DFT results

aqueous species SiH(OSiH3)(SiH3)–SiH3, unreacted, with the bond to be attacked shown as a dash | ωB97M-V/SMD//B3LYP-D4 | Si-Si Wiberg bond order (bond to the leaving group): 0.96 | intrinsic atomic orbital charge on the central Si: 0.69 e | intrinsic atomic orbital charge on the leaving Si: 0.36 e | HOMO energy: -9.360 eV | LUMO energy (may be a diffuse state): 0.817 eV
amorphous WO3 with 4.1 OH per nm² (a model of tungsten's native oxide), reaction O-H* + Ru(tmm)(CO)3 → O-Ru(CO)3(tmm·H)* (Ru(tmm)(CO)3 = tricarbonyl(trimethylenemethane)ruthenium) at a full inhibitor layer of butylphosphonic acid (bound by BuPO3H2 + OH* → PC4H10O3* + H2O; 1.4 per nm²), 1.46 nm² cell | r²SCAN+rVV10 (remark: one patch of a glass that a learned potential made) | Bader charge of the reacting O atom at the transition state: -0.97 e | Bader charge of the reacting H atom at the transition state: 0.34 e | Bader charge of the reacting Ru atom at the transition state: 0.95 e | Bader charge of the reacting C atom at the transition state: -0.25 e
decomposition of surface-bound NH3 to surface-bound NH2 and H on Mo(110) with 7.1 coadsorbed CO per nm², in-plane cell area 1.12 nm² | optB88-vdW//rev-vdW-DF2 (remark: not checked against measurements) | reaction energy (each species adsorbed separately): -0.38 eV
cubic zinc-blende Ga0.75Sc0.25N with 16.7% of the cations substituted by In, relaxed lattice parameters and positions (zero stress), one Ga28Sc12In8N48 SQS, no configurational averaging | HSE06 on r²SCAN+rVV10 geometries (remark: this method missed its lab check) | calculated band gap (counting any defect levels): 3.01 eV